Calculated properties

PBEsol+D3 predicts that the (11-20) face of InAlSb2 (indium aluminum antimonide) (R3m) (4.5 Å film) (remark: doubtful: it includes the strain energy of another functional's geometry) has a surface energy γ of 0.59 J m-2.
LDA predicts that the (100) face of Zr4Ag3 intermetallic (I4/mmm) (6.7 Å film) (remark: doubtful: it includes the strain energy of another functional's geometry) has a surface energy γ of 2.09 J m-2.
HISS predicts that the (010) face of ZrPt6Zn5 intermetallic (Cmmm) (6.0 Å film) (remark: doubtful: it includes the strain energy of another functional's geometry) has a surface energy γ of 1.78 J m-2.
LDA predicts that the (11-20) face of BaCuSi (barium copper silicide) (P-6m2) (12.3 Å film) (remark: doubtful: it includes the strain energy of another functional's geometry) has a surface energy γ of 0.91 J m-2.
HSE06 gives the (001) surface of HfPo (Fm-3m) (11.9 Å film) (remark: doubtful: it includes the strain energy of another functional's geometry) a surface energy γ of -1.30 J m-2.
HISS predicts that the (110) surface of Ir5CoAl4 (P4/mmm) (6.3 Å film) (remark: doubtful: it includes the strain energy of another functional's geometry) has a surface energy γ of 2.72 J m-2.
r²SCAN predicts that the (11-20) face of Sn2GeSe3 (P3m1) (6.2 Å film) has a surface energy γ of 0.32 J m-2.
HSE06 gives the (010) surface of Hf2S3 (C2/m) (10.6 Å film) (remark: doubtful: it includes the strain energy of another functional's geometry) a surface energy γ of 0.71 J m-2.
HSE06 predicts that the (001) face of NbCoGe (niobium cobalt germanide) (Pnma) (3.5 Å film) (remark: doubtful: it includes the strain energy of another functional's geometry) has a surface energy γ of 2.52 J m-2.
HSE06 gives the (100) face of CsNa2TaS4 (cesium sodium tantalum sulfide) (I-42m) (3.6 Å film) a surface energy γ of 0.24 J m-2.
GGA-PBEsol predicts that the (11-20) face of TiNbMo intermetallic (P3m1) (8.9 Å film) has a surface energy γ of 2.41 J m-2.
LDA (VWN) gives the (101) face of MoPt intermetallic (P4/mmm) (4.5 Å film) (remark: doubtful: it includes the strain energy of another functional's geometry) a surface energy γ of 2.54 J m-2.